CdBeTe2 (Pna21) (carriers: holes) was studied in HSE06 with spin-orbit coupling where it matters, averaged at 300 K, over all directions, where its mean hole mass in HSE06 equals 0.48 mₑ.